- Cu (Fm-3m, cubic), atomic oxygen adsorbed on the (100) surface, O line density of one atom per 7.6 Å of ledge, unreconstructed vicinal (9 -1 1) face with ledges along [011] and terraces 11.4 Å across: RPBE on rescaled PBEsol geometries (remark: not checked against measurements; sensitive to the k-mesh; the binding is too near zero to tell its sign) step binding energy (most stable step site vs. most stable terrace site, positive if the step is favored) 0.00 eV, change in step formation energy per unit length when O moves from a terrace site to a step site 0 meV/Å, log10 of the step-to-terrace site occupancy ratio (most stable site of each, dilute Boltzmann estimate at 25 °C) 0.1, log10 of the step-to-terrace site occupancy ratio (most stable site of each, dilute Boltzmann estimate at 200 °C) 0.0, log10 of the step-to-terrace site occupancy ratio (most stable site of each, dilute Boltzmann estimate at 400 °C) 0.0
- Ru (P6_3/mmc, hexagonal), Au impurity on the (0001) surface, unreconstructed vicinal (01-19) surface, close-packed A-type step (square microfacet), alternating A and B steps, average terrace width 10.5 Å, one Au per 8.1 Å of step length: r2SCAN+rVV10 on rescaled PBEsol geometries (remark: not checked against measurements) step binding energy (most stable step site vs. most stable terrace site, positive if the step is favored) 0.30 eV, change in step formation energy per unit length when Au moves from a terrace site to a step site -37 meV/Å, log10 of the step-to-terrace site occupancy ratio (most stable site of each, dilute Boltzmann estimate at 25 °C) 5.1, log10 of the step-to-terrace site occupancy ratio (most stable site of each, dilute Boltzmann estimate at 200 °C) 3.2, log10 of the step-to-terrace site occupancy ratio (most stable site of each, dilute Boltzmann estimate at 400 °C) 2.2
- Mo (Im-3m, cubic), atomic carbon adsorbed on the (110) surface, C line density of one atom per 8.1 Å of ledge, unreconstructed vicinal (5 4 -1) face with ledges along [1-11] and terraces 11.5 Å across: PBEsol (remark: not checked against measurements; the binding is too near zero to tell its sign) step binding energy (most stable step site vs. most stable terrace site, positive if the step is favored) -0.04 eV, change in step formation energy per unit length when C moves from a terrace site to a step site 5 meV/Å, log10 of the step-to-terrace site occupancy ratio (most stable site of each, dilute Boltzmann estimate at 25 °C) -0.7, log10 of the step-to-terrace site occupancy ratio (most stable site of each, dilute Boltzmann estimate at 200 °C) -0.4, log10 of the step-to-terrace site occupancy ratio (most stable site of each, dilute Boltzmann estimate at 400 °C) -0.3